DFT results

r2SCAN meta-GGA gives La$_{15}$Al$_{16}$O$_{48}$ in R32, no. 155 (remark: the magnetic order is undecided) a magnetic moment of 0.0 μ_B/atom.
r2SCAN meta-GGA predicts that PdAuBe$_2$ in Fm$\bar{3}$m, no. 225 has a magnetic moment of 0.0 μ_B/atom.
r2SCAN meta-GGA gives Ba$_2$Te$_3$Se$_3$ in Cm, no. 8 a magnetic moment of 0.0 μ_B/atom.
r²SCANh predicts that TlCu$_{16}$Ga$_7$B$_8$S$_{32}$ in P$\bar{4}$, no. 81 has a magnetic moment of 0.0 μ_B/atom.
r2SCAN meta-GGA gives Ca$_6$Cd$_2$As$_2$S$_5$ in Cmmm, no. 65 a magnetic moment of 0.0 μ_B/atom.
r2SCAN meta-GGA predicts that Fe5Ni7 in C2/m has a magnetic moment of 1.6 μ_B/atom.
r2SCAN meta-GGA predicts that AgSnF$_5$ in C2/c, no. 15 has a magnetic moment of 0.0 μ_B/atom.
r²SCAN+rVV10 gives In4As3P in Pmm2 a magnetic moment of 0.0 μ_B/atom.
r²SCAN+rVV10 gives EuSc22HfTe12S24 in Pmm2, no. 25 (remark: the magnetic order is undecided) a magnetic moment of 0.1 μ_B/atom.
rev-vdW-DF2 predicts that TeSe$_2$ in P$\bar{3}$m1, no. 164 has a magnetic moment of 0.0 μ_B/atom.
r²SCAN+rVV10 gives Mg$_3$CdTe$_4$ in I$\bar{4}$2m, no. 121 a magnetic moment of 0.0 μ_B/atom.
r²SCAN+rVV10 gives Ba$_4$CaTeO$_8$ in Cmmm, no. 65 a magnetic moment of 0.0 μ_B/atom.
r²SCAN+rVV10 gives forsterite (Mg$_2$SiO$_4$) a magnetic moment of 0.0 μ_B/atom.
r2SCAN meta-GGA gives B-Ta$_2$O$_5$ in C2/c, no. 15 a magnetic moment of 0.0 μ_B/atom.
r²SCAN+rVV10 gives Pb$_2$LaCl$_2$F$_5$ in C2/m, no. 12 a magnetic moment of 0.0 μ_B/atom.
HSEsol predicts that BeCd$_7$SnSi$_7$As$_{12}$P$_4$ in P1, no. 1 has a magnetic moment of 0.0 μ_B/atom.